{"compound": "AuPt₄Zn₃", "space_group": "Fmm2, #42", "method": "PET-OMAD-S (machine-learned potential)", "arithmetic mean of the Voigt and Reuss shear moduli [GPa]": 42.22, "Hill-averaged Young's modulus [GPa]": 117.9, "highest Γ-point phonon frequency of the simulation cell [1/cm]": 193.8, "excess enthalpy over a mechanical mixture of Pmmn PtZn and Pmmn PtAu [meV atom⁻¹]": 2.000, "ν (Hill average)": 0.397, "v_L (polycrystal) [km s⁻¹]": 3.853}
{"compound": "Fe₈Pt", "space_group": "I4/mmm, #139", "method": "PET-OMat-S (machine-learned potential)", "arithmetic mean of the Voigt and Reuss shear moduli [GPa]": 74.23, "Hill-averaged Young's modulus [GPa]": 192.0, "elastic modulus C11 [GPa]": 214.9, "elastic modulus C12 [GPa]": 122.3, "elastic modulus C13 [GPa]": 126.5, "elastic modulus C33 [GPa]": 213.7}
{"compound": "CsIBr", "space_group": "Cm", "method": "HSE", "arithmetic mean of the Voigt and Reuss shear moduli [GPa]": 1.52, "Hill-averaged Young's modulus [GPa]": 4.22, "excess enthalpy over a mechanical mixture of C2/m CsBr₂ and C2/m CsI₂ [meV atom⁻¹]": -11.19, "ν (Hill average)": 0.385, "v_L (polycrystal) [km s⁻¹]": 1.548, "polycrystalline transverse sound velocity [km s⁻¹]": 0.669}
{"compound": "Nb₃TaW₄", "space_group": "Pmmm, #47", "method": "MACE-MPA-0 (machine-learned potential)", "arithmetic mean of the Voigt and Reuss shear moduli [GPa]": 87.94, "Hill-averaged Young's modulus [GPa]": 238.6, "ν (Hill average)": 0.357}
{"compound": "Cr₂CuTe₈Ti₂", "space_group": "Imm2, #44", "method": "SevenNet-l3i5 (machine-learned potential)", "arithmetic mean of the Voigt and Reuss shear moduli [GPa]": 12.53, "Hill-averaged Young's modulus [GPa]": 33.21, "highest Γ-point phonon frequency of the simulation cell [1/cm]": 237.8, "excess enthalpy over a mechanical mixture of F4̄3m Ti₄CuTe₈ and F4̄3m Cr₄CuTe₈ [meV atom⁻¹]": 0.136, "ν (Hill average)": 0.325, "v_L (polycrystal) [km s⁻¹]": 2.807}
{"compound": "NbTaTe₈", "space_group": "P422, #89", "method": "PET-OMAD-S (machine-learned potential)", "arithmetic mean of the Voigt and Reuss shear moduli [GPa]": 25.52, "Hill-averaged Young's modulus [GPa]": 61.69, "highest Γ-point phonon frequency of the simulation cell [1/cm]": 219.6, "ν (Hill average)": 0.209, "v_L (polycrystal) [km s⁻¹]": 3.045, "polycrystalline transverse sound velocity [km s⁻¹]": 1.848}
{"compound": "BeTe₄Zn₃", "space_group": "P4̄3m, #215", "method": "PET-MAD-S 1.6 (machine-learned potential)", "arithmetic mean of the Voigt and Reuss shear moduli [GPa]": 26.25, "Hill-averaged Young's modulus [GPa]": 66.83, "elastic modulus C11 [GPa]": 71.87, "elastic modulus C12 [GPa]": 37.61, "elastic modulus C44 [GPa]": 34.96, "ν (Hill average)": 0.273}
{"compound": "TaW6", "space_group": "I4/mmm", "method": "PET-OMAD-S (machine-learned potential)", "arithmetic mean of the Voigt and Reuss shear moduli [GPa]": 109.7, "Hill-averaged Young's modulus [GPa]": 290.4, "elastic modulus C11 [GPa]": 415.2, "elastic modulus C12 [GPa]": 208.7, "elastic modulus C13 [GPa]": 204.5, "elastic modulus C33 [GPa]": 409.1}
{"compound": "AcIO₂Sr", "space_group": "I4mm, #107", "method": "SevenNet-l3i5 (machine-learned potential)", "arithmetic mean of the Voigt and Reuss shear moduli [GPa]": 13.09, "Hill-averaged Young's modulus [GPa]": 35.51, "elastic modulus C11 [GPa]": 97.65, "elastic modulus C12 [GPa]": 31.05, "elastic modulus C13 [GPa]": 19.90, "elastic modulus C33 [GPa]": 53.92}
{"compound": "Mg3Y3CuGe2", "space_group": "P-62m", "method": "PET-MAD-S 1.6 (machine-learned potential)", "arithmetic mean of the Voigt and Reuss shear moduli [GPa]": 50.15, "Hill-averaged Young's modulus [GPa]": 119.8, "elastic modulus C11 [GPa]": 123.8, "elastic modulus C12 [GPa]": 22.75, "elastic modulus C13 [GPa]": 46.05, "elastic modulus C33 [GPa]": 110.3}
{"compound": "BrLiO₂Po", "space_group": "P2₁/m, #11", "method": "GGA-PBEsol", "arithmetic mean of the Voigt and Reuss shear moduli [GPa]": 18.81, "Hill-averaged Young's modulus [GPa]": 48.56, "ν (Hill average)": 0.291, "v_L (polycrystal) [km s⁻¹]": 3.293, "polycrystalline transverse sound velocity [km s⁻¹]": 1.789}
{"compound": "HgS₂SeZn₂", "space_group": "P3m1, #156", "method": "PET-MAD-S 1.6+D3(BJ) (machine-learned potential)", "arithmetic mean of the Voigt and Reuss shear moduli [GPa]": 22.21, "Hill-averaged Young's modulus [GPa]": 59.76, "elastic modulus C11 [GPa]": 96.60, "elastic modulus C12 [GPa]": 46.47, "elastic modulus C13 [GPa]": 44.73, "elastic modulus C33 [GPa]": 117.2}